Computed values

SrZn2GaAl in I4mm / DFT (r2SCAN) / imaginary dielectric function ε2 (interband only) at 0.5 eV 35 / imaginary dielectric function ε2 (interband only) at 0.75 eV 21 / imaginary dielectric function ε2 (interband only) at 1 eV 14 / imaginary dielectric function ε2 (interband only) at 1.25 eV 15 / imaginary dielectric function ε2 (interband only) at 1.5 eV 16 / imaginary dielectric function ε2 (interband only) at 2 eV 18
rhodplumsite (Pb2Rh3S2) / DFT (r2SCAN) / imaginary dielectric function ε2 (interband only) at 0.5 eV 21 / imaginary dielectric function ε2 (interband only) at 0.75 eV 18 / imaginary dielectric function ε2 (interband only) at 1 eV 37 / imaginary dielectric function ε2 (interband only) at 1.25 eV 38 / imaginary dielectric function ε2 (interband only) at 1.5 eV 25 / imaginary dielectric function ε2 (interband only) at 2 eV 14
Rh3Nb2Ti in Cmmm, No. 65 / DFT (r2SCAN) / imaginary dielectric function ε2 (interband only) at 0.5 eV 69 / imaginary dielectric function ε2 (interband only) at 0.75 eV 63 / imaginary dielectric function ε2 (interband only) at 1 eV 60 / imaginary dielectric function ε2 (interband only) at 1.25 eV 33 / imaginary dielectric function ε2 (interband only) at 1.5 eV 29 / imaginary dielectric function ε2 (interband only) at 2 eV 29
SnGaMo4C2 in P-6m2, No. 187 / DFT (r2SCAN) / imaginary dielectric function ε2 (interband only) at 3 eV 15 / imaginary dielectric function ε2 (interband only) at 5 eV 12